Calculated properties

r2SCAN meta-GGA gives Ba3Li4N6Si2 (space group C2/m, monoclinic) an effective electron mass in the b direction of 0.36 mₑ, an effective mass of electrons at an angle of 5° to the crystallographic a axis of 1.1 mₑ and a me* at 5° from the ab-plane normal of 11 mₑ.

r2SCAN+rVV10 predicts that AsCs3O3 (space group P2_13, cubic) has a formation energy relative to the convex hull of 0.0 meV/atom, a cohesive energy (E_coh) of 3.74 eV per atom and a mass density of 4.90 g/cc.